When AgAlTe$_{2}$ [I$\bar{4}$2d, No. 122] is calculated with DD-r2SCANH with spin-orbit coupling, the calculated VBM–CBM gap is 2.24 eV. Measurements on it find a band gap of 2.27 eV.
We ran r2SCAN+rVV10 on Cs$_{2}$HgNiCl$_{6}$ [I4/mmm, No. 139] and found that its modulus of rigidity is 17 GPa and its E is 46 GPa.
When TlPrTe4 [P4/nbm] is calculated with r2SCANh, the volume is 35.3 A^3/atom.
We ran r2SCAN+rVV10 on La$_{4}$AuI$_{5}$ [C2/m, No. 12] and found that its formation energy from the elements is -1.42 eV/atom.
When interstitial Ag in wurtzite SiC is calculated with the study of a defect in DD-RSH-CAM (with r2SCAN's lattice and size correction), the donor level below the CBM (DD-RSH-CAM) is 0.94 eV, the defect acceptor level above the VBM (DD-RSH-CAM) is 2.66 eV and the distance of the deepest charge transition level from the closer band edge, calculated with DD-RSH-CAM is 0.94 eV.
When a (11$\bar{1}$)-oriented ZnC$_{6}$O$_{8}$N$_{2}$·2H$_{2}$O surface [C2/c, No. 15] is calculated with r2SCAN+rVV10, the surface energy per unit area is 0.23 J m-2.
When Ag3BiSe3 [R3c] is calculated with r2SCAN, the volume is 25.0 A^3/atom.
When AgCuHgSnTe$_{4}$ [I$\bar{4}$, No. 82] is calculated with HSE06, the calculated VBM–CBM gap is 0.29 eV.
When MgZn$_{2}$Te$_{2}$Se [Cmc2$_{1}$, No. 36] is calculated with r2SCAN+rVV10, the calculated VBM–CBM gap is 2.28 eV.
When ScMgMo [P4/nmm, No. 129] is calculated with r2SCAN, the total magnetic moment per atom is 0.00 μ_B/atom.
We ran HSE06 on BiTiO$_{3}$Br [C2/m, No. 12] and found that its calculated VBM–CBM gap is 3.38 eV.
We ran r2SCAN+rVV10 on interstitial N in Hg$_{2}$CdTe$_{3}$ [Cc, No. 9] and found that its binding energy of a single interstitial N atom is -3.33 eV, its ΔV on adding one N atom is 4.2 Å³ and its Δμ$_{tot}$ of the cell upon incorporation of a single N atom is 1 μ_B.
When Zr$_{8}$CO$_{3}$ [C2/m, No. 12] is calculated with PBEsol, the volume is 16.0 A^3/atom.
We ran r2SCAN on Gd(OH)S [Pnma, No. 62] and found that its volume is 14.2 A^3/atom.
When Mn$_{2}$GaO$_{4}$ [Imma, No. 74] is calculated with r2SCAN+U, the calculated E$_{g}$ (direct) is 1.11 eV and the calculated SOC-corrected band gap is 1.00 eV.
We ran r2SCAN on CdAlSbSe [I2$_{1}$2$_{1}$2$_{1}$, No. 24] and found that its total magnetic moment per atom is 0.00 μ_B/atom.